- low-density amorphous InGaZnO4 (5.53 g/cm³), H atom (neighbours Ga at 1.54 Å (which has 3 O); nearest O at 2.50 and 2.73 Å) at interstitial H (charge -1; as H on metal; nearest metals Ga at 1.5 Å, Ga at 2.5 Å, Ga at 2.6 Å, Zn at 3.2 Å and Ga at 3.4 Å): HSE06 on r2SCAN geometries (remark: such values missed their lab check, which had only other elements; a learned potential made the glass; usually not the lowest form at this charge; includes a lasting rearrangement of the glass) quadrupole coupling C_Q of ²H 0.087 MHz, field-gradient asymmetry η 0.08